{"compound": "the gas-phase dissociation Ni(OH)(dmap)⁺ → Ni(dmap) + OH⁺", "system": "dmap: 1-dimethylamino-2-propoxo", "method": "ωB97M-V//ωB97X-D3(BJ)", "remark": "not checked against measurements", "D(0 K) [eV]": 8.99}
{"compound": "stepped Rh(211) with one top-plane Rh atom replaced by Ir", "method": "r²SCAN+rVV10 on rescaled rev-vdW-DF2 geometries", "remark": "the same calculation in rev-vdW-DF2 missed its lab check on pure metals; the slab may have a lower magnetic state", "ΔE_sub (Ir from Ir(s), Rh to Rh(s)) [eV]": 0.25, "ΔE_seg (this site minus the equivalent site at 4.5 Å depth) [eV]": 0.33}
{"compound": "the reaction TiF4* → TiF3* + F* on Al-terminated γ-TiAl(110) precovered with 3.7 CH3CH(CH2)CH3 per nm²", "system": "1.37 nm² cell", "method": "harmonic transition-state theory on optB88-vdW//rev-vdW-DF2", "remark": "the same calculation in rev-vdW-DF2 missed its lab check on clean surfaces' barriers; the surface itself rearranges; may include a further rebuilding of the surface; may be too fast, as any rise to the separated fragments isn't counted", "decadic logarithm of the forward rate coefficient in s⁻¹ at 200 °C": 4.0, "decadic logarithm of the forward rate coefficient in s⁻¹ at 300 °C": 5.6, "decadic logarithm of the forward rate coefficient in s⁻¹ at 400 °C": 6.8}
{"compound": "1,3-CHD* on Ru(0001) precovered with 2.9 CH2CHCH2 nm⁻²", "system": "1.02 nm² cell, chd: 1,3-cyclohexadiene", "method": "rev-vdW-DF2", "remark": "this method missed its lab check on clean surfaces", "adsorption energy, with more negative values meaning stronger binding [eV]": -1.75, "adsorption energy penalty vs. the clean surface (positive = weaker binding) [eV]": 0.72}
{"compound": "uncovered (111) face of platinum", "system": "band of the symmetric Ru-O stretch of O bonded to Pt and Ru (one mode per cell) at the reacting site after the step RuO4 → RuO3* + O*, cell area 1.1 nm²", "method": "r²SCAN+rVV10", "remark": "such values missed their lab check in r2SCAN+rVV10; the product may have lower forms", "band position (harmonic approximation) [1/cm]": 744}
{"compound": "gaseous pyrimidine", "method": "binary-encounter-Bethe (BEB) theory on G0W0 levels//ωB97X-D3(BJ)", "remark": "not checked against measurements", "total electron-impact ionization cross section at 10 eV [Å²]": 0.000547, "total electron-impact ionization cross section at 12 eV [Å²]": 0.455, "total electron-impact ionization cross section at 15 eV [Å²]": 1.61, "total electron-impact ionization cross section at 20 eV [Å²]": 4.07, "total electron-impact ionization cross section at 30 eV [Å²]": 7.93, "total electron-impact ionization cross section at 50 eV [Å²]": 11.4}
{"compound": "silicon (111) terminated atop every surface silicon atom by hydrogen, with 5.2 hydrogen per nm² exchanged for bromine", "system": "one impact of a neutral 25 eV Ar atom, 0° incidence (along the normal), aimed 0.1 Å from the top Si atom, passing an H 1.5 Å above the top at 0.11 Å and an Si at the top at 0.10 Å, slab temperature 0 K, at the time the force on the projectile peaks", "method": "RPBE on r²SCAN geometries", "remark": "not checked against measurements; one trajectory, not a mean", "potential energy relative to the slab at rest and the projectile at infinity [eV]": 7.55}
{"compound": "molybdenum mononitride (MoN)", "space_group": "#62", "system": "interstitial magnesium atom", "method": "optB86b-vdW on r²SCAN geometries", "remark": "not checked against measurements; the perfect host can distort, which makes this less sure", "Mg defect formation energy (reference: elemental bulk Mg) [eV]": 7.00}
{"compound": "Ga2O3 (amorphous)", "system": "O atom (bonded to 3 Ga; 2.67 Å from the defect) at an O vacancy holding one H (charge +1; as H on metal; the missing O was bonded to 3 Ga; nearest metals Ga at 1.8 Å, Ga at 2.2 Å, Ga at 2.3 Å, Ga at 3.1 Å and Ga at 3.6 Å)", "method": "DFT (r2SCAN)", "remark": "not checked against measurements; a learned potential made the glass; without the cell's charged background, about 0.2 eV higher per unit of positive charge; with the core hole its sign may differ", "initial-state O 1s core-level binding energy shift relative to the O average in the defect-free film [eV]": 0.56, "initial-state ΔBE(O 1s) vs. the same atom without the defect [eV]": 0.29}
{"compound": "reactant complex of the gas-phase oxidative addition Rh(C2H4)(acac) + H2S → RhH(C2H4)(acac)(SH)", "system": "singlet; acac: acetylacetonate", "method": "r²SCAN-D4//ωB97X-D3(BJ)", "remark": "not checked against measurements", "relative enthalpy at 298 K (vs. separated reactants) [kJ/mol]": -141.1}
{"compound": "[Rh(C5H7O2)(H2O)4]2+ in water", "system": "octahedral, singlet, ligand bound by 2 carbonyl O; ligand, in any protonation state: acetylacetonate", "method": "ωB97M-V/SMD//B3LYP-D4 with 12 explicit outer waters", "total IAO charge of the explicit outer hydration shell [e]": 0.58}
{"compound": "rock-salt Al0.67Sc0.33N co-doped with 4.17 at.% Zn and 4.17 at.% Si (cation basis)", "system": "fully relaxed, single Al28Sc16Si2Zn2N48 SQS", "method": "DFT (PBEsol)", "remark": "the same calculation in r2SCAN+rVV10 missed its lab check", "E − Ewz [meV per formula unit]": 67.2}